First-principles data

r2SCAN meta-GGA run on Hf-Zr-Au compound Hf2ZrAu (#123) finished: average Bader volume of Hf = 20.1 Å^3, average Bader volume of Zr = 19.0 Å^3, average Bader volume of Au = 24.6 Å^3
r2SCAN meta-GGA run on CaIrGe (P21/c) finished: Ge NQCC (absolute value) = 44.7 MHz, highest pure quadrupole resonance frequency of germanium = 6.98 MHz
r²SCAN+rVV10 run on cesium silver palladium chloride Cs2AgPdCl5 (#123) finished: average partial charge on cesium by Bader partitioning = 0.87 e, average partial charge on silver by Bader partitioning = 0.67 e, average partial charge on palladium by Bader partitioning = 0.60 e, average partial charge on chlorine by Bader partitioning = -0.60 e
r²SCAN+U run on indium uranium chloride InUCl4 (#15) finished: principal EFG component Vzz at the In site = -4.49 ×10²¹ V/m², EFG asymmetry parameter η at the In site = 0.19, In NQCC (absolute value) = 83.7 MHz, highest pure quadrupole resonance frequency of indium = 13.9 MHz